ordered Mg0.8Cd0.2S (P6_3/mmc)
functional: r²SCAN+rVV10
D_calc: 3.39 g/cm³
energy above the lowest-energy combination of other phases: 52 meV per atom
energy of cohesion: 3.86 eV per atom

Ge2Si (P-42m)
functional: r2SCAN
D_calc: 4.40 g/cm³
energy above the lowest-energy combination of other phases: 10 meV per atom
energy of cohesion: 4.13 eV per atom

Y3BiO7 (Cmcm)
functional: r2SCAN
D_calc: 6.42 g/cm³
energy above the lowest-energy combination of other phases: 11 meV per atom
energy of cohesion: 6.12 eV per atom

Hg2(S3)(SO4) (P-1)
functional: r²SCAN+rVV10
D_calc: 5.49 g/cm³
energy above the lowest-energy combination of other phases: 63 meV per atom
energy of cohesion: 3.23 eV per atom

RhAlSb (F-43m)
functional: PBEsol
D_calc: 7.45 g/cm³
density of states at the Fermi energy: 0.39 per eV per atom

LaCu9Cd2 (P6_3/mmc)
functional: r2SCAN
D_calc: 8.76 g/cm³
energy above the lowest-energy combination of other phases: 11 meV per atom
energy of cohesion: 3.53 eV per atom
density of states at the Fermi energy: 0.38 per eV per atom

LuFe2P2 (I4/mmm)
functional: r2SCAN
D_calc: 8.81 g/cm³
energy above the lowest-energy combination of other phases: 49 meV per atom
energy of cohesion: 4.95 eV per atom
density of states at the Fermi energy: 0.38 per eV per atom

Hf2GeO6 (C2/c)
functional: r2SCAN
D_calc: 8.95 g/cm³
energy of cohesion: 6.86 eV per atom

Ni2Ir3Zn3 (Amm2)
functional: r2SCAN
D_calc: 14.05 g/cm³
energy above the lowest-energy combination of other phases: 143 meV per atom
energy of cohesion: 4.44 eV per atom
density of states at the Fermi energy: 0.75 per eV per atom

V3W13SnSb (I4mm)
functional: r2SCAN
D_calc: 15.59 g/cm³
energy above the lowest-energy combination of other phases: 60 meV per atom
energy of cohesion: 6.88 eV per atom
density of states at the Fermi energy: 0.40 per eV per atom

Hg2CdZnS4 (I-42m)
functional: r²SCAN+rVV10
D_calc: 6.19 g/cm³
energy above the lowest-energy combination of other phases: 29 meV per atom
energy of cohesion: 2.62 eV per atom

MgGa2N2 (P63/mmc)
functional: r2SCAN
D_calc: 5.49 g/cm³
energy above the lowest-energy combination of other phases: -5 meV per atom
energy of cohesion: 4.05 eV per atom

ScAlTeO6 (P42nm)
functional: r²SCAN+rVV10
D_calc: 5.13 g/cm³
energy above the lowest-energy combination of other phases: 48 meV per atom
energy of cohesion: 5.62 eV per atom

SrIn2GeN4 (I-42m)
functional: r²SCAN+rVV10
D_calc: 6.38 g/cm³
energy above the lowest-energy combination of other phases: 60 meV per atom
energy of cohesion: 4.23 eV per atom

ErCuO2 (R-3m)
functional: r2SCAN
D_calc: 7.38 g/cm³
energy above the lowest-energy combination of other phases: 26 meV per atom

Pb4Zr9N6 (P-3m1)
functional: r2SCAN
D_calc: 8.96 g/cm³
energy of cohesion: 6.08 eV per atom
density of states at the Fermi energy: 0.474 per eV per atom

Ba4Hf3Nb4O15 (P4/mmm)
functional: r2SCAN
D_calc: 7.76 g/cm³
energy above the lowest-energy combination of other phases: 0 meV per atom
energy of cohesion: 6.91 eV per atom
density of states at the Fermi energy: 0.09 per eV per atom

Sc3Zr4Hg4B12 (P-3m1)
functional: r2SCAN
D_calc: 8.07 g/cm³
energy above the lowest-energy combination of other phases: 27 meV per atom
energy of cohesion: 5.65 eV per atom
density of states at the Fermi energy: 0.21 per eV per atom

KAg2SbS4 (I-42m)
functional: r²SCAN+rVV10
D_calc: 4.26 g/cm³
energy above the lowest-energy combination of other phases: 8 meV per atom
energy of cohesion: 3.27 eV per atom

CuScO3 (P63/mmc)
functional: r²SCAN+U
D_calc: 4.84 g/cm³
density of states at the Fermi energy: 0.124 per eV per atom

Ce2ZrO6 (C2/c)
functional: r2SCAN
D_calc: 6.70 g/cm³
energy above the lowest-energy combination of other phases: 35 meV per atom
energy of cohesion: 7.10 eV per atom

K2Zn21Se22 (Pm)
functional: r²SCAN+rVV10
D_calc: 5.14 g/cm³
energy above the lowest-energy combination of other phases: 27 meV per atom
energy of cohesion: 2.99 eV per atom

ZnAu2SiSe4 (I-4)
functional: r2SCAN
D_calc: 7.02 g/cm³
energy above the lowest-energy combination of other phases: 139 meV per atom
energy of cohesion: 3.19 eV per atom

Ba2Ta7O8NS (P4/nmm)
functional: r2SCAN
D_calc: 10.33 g/cm³
energy above the lowest-energy combination of other phases: 98 meV per atom
energy of cohesion: 7.10 eV per atom
density of states at the Fermi energy: 0.14 per eV per atom